[PBEsol+D3] In2Ga2Te3Se3 (space group Cm, No. 8) (remark: doubtful: the gap is so narrow that the bands may be inverted): hole mass (harmonic mean over directions) = 0.420 m_e
[r2SCAN meta-GGA] NaCoC4O4 (space group I-4m2, No. 119): hole mass (harmonic mean over directions) = 3.153 m_e